First-principles data

compound & space group & method & remark & result \\
\hline
Pnnm CaCl2(010) on P3221 SiO2(01-11) & - & r²SCAN+rVV10 & - & shortest interfacial contact distance 2.04 angstrom \\
MnS(100) contacted by Ta(100) & - & r²SCAN+rVV10 with HSE06 band edges & this method failed a lab check: a barrier's change between two metals on one substrate & n-type Schottky barrier 1.19 eV; p-type Schottky barrier 1.63 eV \\
PrOI(001) on a GaAs(110) substrate, fit 2 & - & r²SCAN+rVV10 & - & work of separation per unit area 0.171 J/m^2; shortest interfacial contact distance 3.74 angstrom; interfacial dipole energy -0.0864 eV \\
MoPt2-type VPt2 (110) surface & Immm & r2SCAN meta-GGA & - & work function 5.0 eV \\
In0.0625Al0.9375P/GaAs0.6875P0.3125 on Al0.5625Ga0.4375P(001) & - & HSE06+SOC & - & conduction band lineup (GaAs0.6875P0.3125 measured from In0.0625Al0.9375P) 0.563 eV; valence band lineup (In0.0625Al0.9375P measured from GaAs0.6875P0.3125) -1.03 eV; theoretical Eg(In0.0625Al0.9375P) 2.18 eV; theoretical Eg(GaAs0.6875P0.3125) 1.71 eV \\
HfS3(001) on a Cu2CdGeTe4(110) substrate, fit 2 & - & r²SCAN+rVV10 & - & work of separation per unit area 0.275 J/m^2; shortest interfacial contact distance 2.25 angstrom; interfacial dipole energy -0.166 eV \\
CaCN2(01-12)/InSe(0001) (P63/mmc) heterojunction & - & r²SCAN+rVV10 with HSE06 band edges & - & valence band lineup (CaCN2 measured from InSe) 0.00972 eV; conduction band lineup (CaCN2 measured from InSe) 3.74 eV \\
HoS(100) on a Ni3Se2(10-11) substrate & - & r²SCAN+rVV10 & - & work of separation per unit area 1.51 J/m^2; shortest interfacial contact distance 2.62 angstrom; contact potential difference Φ(HoS) − Φ(Ni3Se2) -2.19 eV \\
amorphous Al0.9Ho0.1O1.5/GaN & - & r2SCAN meta-GGA & a learned potential made the glass & density of the dielectric 3.61 g/cc; high-frequency dielectric constant of the insulator 2.78 \\
P-3m1 SnS2(0001) on P-1 Te3SeO8(001) & - & r²SCAN+rVV10 with HSE06 band edges & - & valence band lineup (SnS2 measured from Te3SeO8) -0.474 eV; conduction band lineup (SnS2 measured from Te3SeO8) -2.11 eV \\
antimonene/BiClTe bilayer & - & r²SCAN+rVV10 with HSE06 band edges & - & conduction band lineup (antimonene measured from BiClTe) 0.999 eV \\
TlIn2GaSe4 & I222 & HSE06 with spin-orbit coupling where it matters, averaged at 300 K, over all directions & - & ⟨mh*⟩ (HSE06) 0.51 m0 \\